Crystal	System	Method	Remark	Average linear lattice strain if the cell were allowed to relax [%]	Strain along the c axis if the cell were allowed to relax [%]	Linear strain transverse to c on releasing the cell constraint [%]	Relative change in lattice parameter per unit dopant concentration [Å^3]	Calculated ΔEg from dopant-induced strain only [eV]
GaAlAs2:Zn (P-4m2, 12.5% of Al sites, [Zn] = 1.4×10²¹ cm⁻³)	ordered-alloy model, periodic arrangement of neutral dopant atoms, cell size and shape as in the undoped r2SCAN bulk	r2SCAN meta-GGA	not checked against measurements	-0.056	-0.017	-0.076	-0.41	0.004